Calculated properties

Task: estimate the r2SCAN result for Fe2NbTaSb2 in Pm.
Answer: atomic volume 17.3 Å³/atom

Task: estimate the r2SCAN result for TaNbW in Cmcm.
Answer: atomic volume 17.2 Å³/atom

Q: What does r2SCAN give for Sr2Pd6BAs in R-3m?
A: The atomic volume is 18.5 Å³/atom.

Task: estimate the r2SCAN result for RuZr6N in P-1.
Answer: atomic volume 19.4 Å³/atom